DFT results

Within DFT-r2SCAN, Ag₂AuSc₂GaO₆ [P3̄m1, trigonal] is found to have a heat of formation of -2.09 eV atom⁻¹.
Within r2SCANh, InGa₁₄SnO₂₄ [P1, triclinic] is found to have an atomic volume of 10.9 Å³/atom.
Al₂Ge₅O₁₃ [P1̄, triclinic] was studied in DFT-HSE06, where its calculated direct band gap equals 4.32 eV.
YPtGe [Pnma] was studied in DFT-r2SCAN, where its bulk modulus equals 131 GPa.